Simulation summary

We ran DFT-PBE on EuPb₂As₂ (#164) and found that its crystal density is 7.60 g/cm^3, its E_compound − E_competing phases is -52 meV per atom, its E_coh is 3.32 eV atom⁻¹ and its N(EF) is 0.24 per eV per atom.
We ran DFT (LDA) on SrCaZnF₆ (#36) and found that its atomic volume is 12.9 Å3/atom.
We ran r²SCAN+rVV10 on the (101) surface of ThTeF₂ (#129) and found that its IP from the functional used for the slab is 6.15 eV and its electron affinity (EA) from the exchange-correlation functional used for the slab is 4.12 eV.
When zincblende BP (#216) is calculated with DFT-r2SCAN, the net spin moment is 0.00 μB per atom.